DFT results

r2SCAN+U predicts that molybdenum trifluoride (space group R-3c) has a mean on site force constant (Mo) of 426 N/m and a mean on site force constant (F) of 136 N/m. r2SCAN predicts that AgScCr2O8 (space group I-4m2) has a mean on site force constant (Ag) of 93 N/m, a mean on site force constant (Sc) of 128 N/m, a mean on site force constant (Cr) of 916 N/m and a mean on site force constant (O) of 247 N/m.